Experimentally, NaF (cubic, Fm-3m) has a density of 2.804 g/cm³ (single crystal, 300 K). Calculations on NaF (I4/mmm) with r²SCAN+rVV10 yield a ρ of 2.204 g/cm3 and a unit-cell parameter a of 3.162 Å.

With PBEsol, we obtain for Y$_2$La$_2$ON$_3$ (Pm) a ρ of 6.765 g/cm3, a mean nearest-neighbor separation of 2.463 Å, a unit-cell parameter a of 6.109 Å, a b-axis lattice constant of 3.527 Å, a c-axis lattice parameter of 6.193 Å and a conventional unit-cell parameter β of 109.1 deg.

With r2SCAN, we obtain for InGa$_2$AlSb$_4$ (Cm) a ρ of 5.229 g/cm3, a mean nearest-neighbor separation of 2.675 Å, a unit-cell parameter a of 14.64 Å, a b-axis lattice constant of 4.417 Å, a c-axis lattice parameter of 7.660 Å and a conventional unit-cell parameter β of 100.0 deg.

Calculations on TiMoNi (I4mm) with r2SCAN yield a ρ of 8.042 g/cm3, a mean nearest-neighbor separation of 2.630 Å, a unit-cell parameter a of 2.645 Å, a c-axis lattice parameter of 11.96 Å and a mean bond length between the Mo site and its 14 nearest neighbours of 2.884 Å.

With r2SCAN, we obtain for TaRuAl (P$\bar{6}$2m) a ρ of 11.03 g/cm3, a mean nearest-neighbor separation of 2.631 Å, a unit-cell parameter a of 7.266 Å, a c-axis lattice parameter of 3.053 Å and a mean bond length between the Ru site and its 11 nearest neighbours of 2.744 Å.

With r2SCAN, we obtain for Na3AgCl3Br (Pm-3m) a ρ of 3.311 g/cm3, a mean nearest-neighbor separation of 2.834 Å, a unit-cell parameter a of 5.668 Å, a mean nearest-neighbour (NN) distance of sodium for a coordination number of 6 of 2.834 Å and a mean nearest-neighbour (NN) distance of silver for a coordination number of 6 of 2.834 Å.

Calculations on CdHg$_2$Be$_2$O$_5$ (R3m) with r2SCAN yield a ρ of 8.390 g/cm3, a mean nearest-neighbor separation of 1.835 Å, a unit-cell parameter a of 3.109 Å, a c-axis lattice parameter of 43.37 Å and a mean bond length between the Be site and its 4 nearest neighbours of 1.786 Å.

In experiments on Y2S3 (P21/m), the density is 3.82 g/cm³. With PBEsol, we obtain for Y$_2$S$_3$ (P$\bar{3}$m1) a ρ of 4.035 g/cm3, a mean nearest-neighbor separation of 2.700 Å, a unit-cell parameter a of 4.300 Å, a c-axis lattice parameter of 7.043 Å and a d$_{avg}$ (S site to first-shell neighbours) of 2.814 Å.